DFT results

AgScSeS (space group R3m) by r²SCAN -> phonon free energy at 50 K 29 meV/atom, phonon free energy at 100 K 23 meV/atom, phonon free energy at 200 K 0.0 meV/atom, phonon free energy at 298 K -34 meV/atom, phonon free energy at 600 K -181 meV/atom, phonon free energy at 1000 K -436 meV/atom
IrP2 (space group P21/c) by r2SCAN + SOC (remark: The undoped crystal's own electrons and holes change the coefficient by 10 μV/K or more up to 10¹⁹ per cm³ at 900 K, and the second set's often at heavier doping and lower temperature too. Those values hang on the gap, and on giving electrons and holes the same relaxation time. r2SCAN usually makes a gap too narrow. HSE06 gives these bands a gap of 1.17 eV) -> undoped conductivity σ divided by scattering time τ at 600 K 0.0049 ×10¹⁸ per Ω m s, undoped conductivity σ divided by scattering time τ at 900 K 0.10 ×10¹⁸ per Ω m s
FeBi2SbO8 (space group Cmmm, no. 65) by r2SCAN+U (remark: has imaginary modes; without LO-TO splitting) -> highest Γ-point phonon frequency 655 cm^-1
Sr3SbBO3 (space group P63/mmc, no. 194) by r²SCAN (remark: without LO-TO splitting) -> highest Γ-point phonon frequency 1229 cm^-1
strontium scandium niobium oxide Sr2ScNbO6 (space group C2/m, no. 12), electrons as charge carriers by HSE06 + SOC -> highest power factor normalised by the relaxation time at 300 K 24 ×10¹⁰ W/(m K² s), highest power factor normalised by the relaxation time at 600 K 62 ×10¹⁰ W/(m K² s), highest power factor normalised by the relaxation time at 900 K 95 ×10¹⁰ W/(m K² s)
Al4CdP4Se (space group R3m, no. 160) by r²SCAN -> mean LO phonon frequency ωLO 45 meV
Ga3ZnON3 (space group P1, no. 1) by r2SCAN + SOC -> S (undoped, τ ∝ 1/DOS, 900 K) -908 μV/K
Mg2MoO4(SeO3) (space group P21) by r²SCAN -> avg. on-site spring constant k of Mg 155 N/m, avg. on-site spring constant k of Mo 989 N/m, avg. on-site spring constant k of Se 556 N/m, avg. on-site spring constant k of O 262 N/m